Calculated properties

cubic boron nitride in #216, nearest-neighbor Mg_B–O_N pair by DFT (r2SCAN) => association energy (Mg_B′ + O_N• -> (Mg_B–O_N)×, positive means attraction) 1.88 eV
orthorhombic Ca2 Si1 Zn3 in #69, (111)-oriented surface, ZnSi-terminated, with 2 Ca beneath by DFT (r2SCAN) => half the trace of the surface stress tensor (tensile positive) 0.2 N/m
triclinic C16H10O10Zn2 in #2 by r2SCAN+rVV10 => single-layer thickness (outermost atoms, center to center) 11.32 Å, bulk interlayer spacing 11.65 Å, min. interlayer contact length 1.66 Å
NiMo0.625W0.375O4 in #13, randomly mixed alloy by r2SCAN+U => ΔE_mix -0.2 meV atom⁻¹, regular-solution interaction parameter -0.006 eV per shared site, net magnetic spin moment μ_spin 0.00 μB/atom, calculated density 6.54 g/cm3, volume expansion relative to Vegard's rule -0.1 %